Simulation summary

glassy InGaZnO4, O atom (neighbours Ga at 1.91 Å (which has 3 O), Zn at 2.02 Å (4 O), Zn at 2.07 Å (4 O), Zn at 2.08 Å (4 O); 2.74 Å from the defect) at an O vacancy (charge 0; the missing O was bonded to 2 Ga and 1 Zn; nearest metals Ga at 1.4 Å, Ga at 1.5 Å, Zn at 2.8 Å, In at 2.9 Å and In at 3.4 Å)
functional: r²SCAN ΔSCF
remark: not checked against measurements; a learned potential made the glass; includes a lasting rearrangement of the glass
O 1s binding energy relative to the average for oxygen in the defect-free film: -0.34 eV